Simulation summary

When Ba2HgZnO4 [P2] is calculated with PBE, the directionally averaged hole effective mass (harmonic mean) is 4.934 m_0.
When MgHfS3 [P4mm] is calculated with PBEsol (remark: doubtful), the directionally averaged hole effective mass (harmonic mean) is 0.734 m_0.
We ran mBJ on CdBeSSe [Pmm2] and found that its directionally averaged hole effective mass (harmonic mean) is 0.535 m_0.
When Cs4PCl [P-6m2] is calculated with optB86b-vdW, the directionally averaged hole effective mass (harmonic mean) is 1.688 m_0.
We ran PBEsol on Ag2MgHgAs2S6 [P1] (-1.5% [100] uniaxial strain) and found that its directionally averaged hole effective mass (harmonic mean) is 0.867 m_0, its strain energy is 0.863 meV/atom and its uniaxial normal stress (compression negative) is -0.852 GPa.
We ran r²SCAN on InAl3O6 [R3] and found that its directionally averaged hole effective mass (harmonic mean) is 2.118 m_0.
When BaAg2HfTe4 [Cmm2] (4 GPa) is calculated with PBE (remark: doubtful), the directionally averaged hole effective mass (harmonic mean) is 0.436 m_0.
We ran r²SCAN on LaYLu2O6 [Pm] (+1% [100] uniaxial strain) and found that its directionally averaged hole effective mass (harmonic mean) is 1.171 m_0, its strain energy is 0.410 meV/atom and its uniaxial normal stress (compression negative) is 1.278 GPa.